r2SCAN predicts that Fe2Pd3 intermetallic in I4/mmm, No. 139 has a shear modulus G of 66.0 GPa, a modulus of elasticity in tension of 176 GPa, a transverse contraction ratio of 0.34, a volumetric mass density of 10.3 g/cm3, an incompressibility K of 178 GPa and an A^U of 0.83.
r2SCAN gives La2Co5Si4 in Fmmm (remark: metallic, and in good metals electrons carry most of the heat) a B/G of 1.85, a speed of sound (longitudinal) of 5.73 km/s, a speed of sound (transverse waves) of 3.21 km/s, an average acoustic velocity of 3.57 km/s, a Debye characteristic temperature of 425 K and a κ_L,min of 1.1 W/m-K.
r2SCAN predicts that Ca2Bi2O2S3 in C2/m has a shear modulus G of 23.9 GPa, a modulus of elasticity in tension of 62.1 GPa, a transverse contraction ratio of 0.30, a volumetric mass density of 5.30 g/cm3, an incompressibility K of 42.1 GPa and an A^U of 3.6.
r2SCAN gives Sr2Zn4GaSi3 in P-4m2 a mean net atomic charge of Sr from Bader analysis of 1.37 e, a mean net atomic charge of Zn from Bader analysis of -0.05 e, a mean net atomic charge of Ga from Bader analysis of -0.21 e and a mean net atomic charge of Si from Bader analysis of -0.78 e.
r2SCAN+U predicts that Cs2RbWF6 in Fm-3m has an absolute local spin moment on W including SOC of 1.48 μB and a total spin magnetic moment with spin-orbit coupling of 2.96 μB per formula unit.
r2SCAN gives Mg2Co3Sn intermetallic in R-3m, No. 166 an absorption cross section per unit volume of a small sphere in water from 400 to 700 nm of 18 μm²/μm³ and an absorption cross section per unit volume of a small sphere in water from 700 to 1350 nm of 5.2 μm²/μm³.
r2SCAN+rVV10 gives C16H13Br4N in P-1 a n(Br 4p) per atom summed over filled states of 5.0 and a mean energy of the filled bromine 4p states measured from the valence band edge of -2.95 eV.
r2SCAN gives Y2IrAgC (yttrium iridium silver carbide) in P4/mmm, No. 123 a reflectivity at 450 nm of 45 %, a reflectivity at 550 nm of 41 %, a reflectivity at 633 nm of 42 % and a reflectivity at 650 nm of 42 %.
r2SCAN+rVV10 shifted to the HSE06 gap gives Zr2I5Cl in Amm2 a n_a(589 nm) of 1.05, a refractive index n along [010] at λ = 589 nm of 2.38 and a refractive index at 589 nm for light polarized along c of 2.27.
r2SCAN+U+rVV10 shifted to the HSE06 gap predicts that Ge2VI6 in C2/m, No. 12 has a long-wavelength refractive index of 2.57, a clamped-ion dielectric permittivity ε(∞) of 6.61, a RI at 589 nm of 2.80, a birefringence in the long-wavelength limit of 0.126, a birefringence at 589 nm of 0.188 and an absorption threshold for vertical transitions at α = 1 μm⁻¹ of 2.78 eV.
r2SCAN gives Ba3Au4Zn2 intermetallic in C2/m, No. 12 a principal component of the electric field gradient at the zinc site of 7.98 ×10²¹ V/m², a (V_xx − V_yy)/V_zz at the Zn site of 0.08, a magnitude of e²qQ/h at the Zn site of 23.6 MHz and a highest pure quadrupole resonance frequency of zinc of 7.06 MHz.
r2SCAN predicts that Zr2NbGe2 (zirconium niobium germanide) in P4/mbm, No. 127 has an absorption cross section per unit volume of a small sphere in water from 400 to 700 nm of 13 μm²/μm³ and an absorption cross section per unit volume of a small sphere in water from 700 to 1350 nm of 5.7 μm²/μm³.
r2SCAN+rVV10 shifted to the HSE06 gap gives Cu2CdGeTe3S in Cm a long-wavelength refractive index of 3.33, a clamped-ion dielectric permittivity ε(∞) of 11.1, a RI at 589 nm of 3.35, a birefringence in the long-wavelength limit of 0.245, a birefringence at 589 nm of 0.282 and an absorption threshold for vertical transitions at α = 1 μm⁻¹ of 0.94 eV.
r2SCAN+U gives Li3Fe2RhO6 (lithium iron rhodium oxide) in C2/m, No. 12 a V/N of 9.2 Å3/atom.
r2SCAN+U predicts that LiCa2Mn2Si5O15H in P-1, No. 2 has a minimum H–O interatomic distance of 1.05 Å, a minimum Si–O interatomic distance of 1.59 Å, a minimum Li–O interatomic distance of 1.93 Å, a minimum Mn–O interatomic distance of 2.08 Å and a minimum Ca–O interatomic distance of 2.30 Å.
HSE06 predicts that Sm2O2S in P-3m1, No. 164 (remark: 4f levels left out) has a calculated bandgap energy of 3.98 eV.
r2SCAN predicts that Y4Ge3Si in Pmm2, No. 25 has a resistivity–mean free path product along the worst axis of 76.4 ×10⁻¹⁶ Ω m².
r2SCAN gives Cs2KSn2F7 in C2/m a calculated bandgap energy of 3.70 eV.
r2SCAN predicts that Mo2Mn4Ga3C3 (molybdenum manganese gallium carbide) in C2/c, No. 15 has a DOS at the Fermi level of 0.37 per eV per atom.
r2SCAN+rVV10 predicts that CsKPtH2 (cesium potassium platinum hydride) in R3m, No. 160 has a minimum Pt–H interatomic distance of 1.64 Å, a minimum K–H interatomic distance of 2.75 Å and a minimum Cs–H interatomic distance of 2.89 Å.
r2SCAN predicts that Sc5ZrPd6 intermetallic in Immm, No. 71 has an ε′(633 nm) of -5.2 and an ε″(633 nm) of 6.2.
r2SCAN predicts that LaNi2RuGa4 intermetallic in R-3m, No. 166 has a C11 of 219 GPa, a C12 of 77.9 GPa, a C13 of 68.7 GPa, a C33 of 159 GPa, a C44 of 64.4 GPa and a C14 of -30.6 GPa.
HSE06 gives TlBaSBr in R3m a calculated E_g^dir of 3.42 eV, a calculated band gap including spin-orbit coupling of 3.27 eV and a calculated direct band gap with SOC of 3.27 eV.
r2SCAN+U gives Ni2SiP4O14 in C2/c, No. 15 a T_N of 3.5 K, a magnetic transition temperature (MFA) of 8.6 K, a θ_CW of 0.12 K, a magnon bandwidth of 3.1 meV and a maximum spin-wave velocity of 0.70 km/s.
r2SCAN predicts that GdY2Cu3In3 intermetallic in Amm2, No. 38 has a minimum Cu–In interatomic distance of 2.72 Å, a minimum Y–Cu interatomic distance of 2.98 Å and a minimum Gd–Cu interatomic distance of 2.99 Å.
r2SCAN predicts that TiSb2 (titanium antimonide) in Pnma, No. 62 has a plasma frequency of 1.67 eV, a v_F,rms of 3.33 ×10⁵ m/s, a product of resistivity and mean free path of 65.3 ×10⁻¹⁶ Ω m², a smallest intraband plasma frequency of 1.45 eV, a maximum plasma energy ħω_p of 1.85 eV and a product of resistivity and electron mean free path along the most favourable axis of 48.3 ×10⁻¹⁶ Ω m².
HSE06 predicts that CuBSe2 in Pna2_1, No. 33 has a calculated E_g^dir of 2.92 eV and a calculated band gap including spin-orbit coupling of 2.57 eV.
HSE06 gives TlCdRhCl6 (thallium cadmium rhodium chloride) in P312, No. 149 a calculated bandgap energy of 2.98 eV.
r2SCAN predicts that Sc3Cu4Ga2 in C2/m has a C46 of -12.3 GPa.
r2SCAN+rVV10 predicts that Ag2PS5 in Cm, No. 8 has a C46 of 5.1 GPa.
r2SCAN+rVV10 gives Rb2EuI4 (rubidium europium iodide) in Pbam, No. 55 an electron DOS effective mass of 0.35 m_0, a conduction band effective density of states N_c at 300 K of 5.2e+18 cm^-3, a gap to the next-higher conduction band in the same spin channel of 0.12 eV, a ΔE from CBM to opposite-spin CBM of 0.26 eV, a hole density-of-states effective mass of 33 m_0 and a VB effective density of states at 300 K of 4.8e+21 cm^-3.
r2SCAN+U predicts that Sr2NiCmO6 in Fm-3m has a calculated E_g^dir of 0.27 eV and a calculated band gap including spin-orbit coupling of 0.42 eV.